Computed values

| compound | symmetry | functional | result |
|---|---|---|---|
| intermetallic WRhIr2 | Ama2 | r²SCAN | elastic constant C11 671 GPa; elastic constant C12 220 GPa; elastic constant C13 226 GPa; elastic constant C22 626 GPa; elastic constant C23 213 GPa; elastic constant C33 619 GPa |
| manganese gallium silicide Mn2Ga2Si | P-3m1 | r²SCAN | elastic constant C11 195 GPa; elastic constant C12 108 GPa; elastic constant C13 42.7 GPa; elastic constant C33 241 GPa; elastic constant C44 58.2 GPa; elastic constant C14 -22.6 GPa |